DFT results

rock-salt ZrN [Fm-3m], -1.6% [110] uniaxial strain by DFT (LDA) -> DOS near E_F (about ±0.2 eV) 0.321 states/eV per atom, ⟨v_F⟩ 10.30 10⁵ m/s